Calculated properties

SrAl₂ (I4₁/amd, #141) (in the SrZn₂ lattice) was studied in r²SCAN+SOC, where its density of states within about 0.2 eV of the Fermi energy equals 0.633 states/eV per atom. HfFeNiSi₂ (I4̄m2, #119) (-1.6% [001] uniaxial strain) was studied in GGA-PBEsol, where its density of states within about 0.2 eV of the Fermi energy equals 0.603 states/eV per atom, its ΔE vs. the undeformed cell equals 2.804 meV/atom and its σ (uniaxial, tension positive) equals -3.865 GPa. Co₃NiGeSi₃ (R3, #146) was studied in GGA-PBEsol, where its density of states within about 0.2 eV of the Fermi energy equals 0.398 states/eV per atom, its polycrystalline shear modulus in the Voigt-Reuss-Hill approximation equals 104.0 GPa, its polycrystalline Young's modulus (Hill) equals 269.3 GPa, its elastic tensor component C11 equals 364.0 GPa, its elastic tensor component C12 equals 145.9 GPa and its elastic tensor component C13 equals 144.3 GPa. Within r2SCAN meta-GGA, MgAlIn₂ (I4̄m2, #119) (+3% biaxial (001) strain at constant perpendicular cell length) is found to have a density of states within about 0.2 eV of the Fermi energy of 0.387 states/eV per atom, an average electron speed at the Fermi level of 12.63 10⁵ m/s and a ⟨σ_∥⟩ (tension positive) of 2.860 GPa.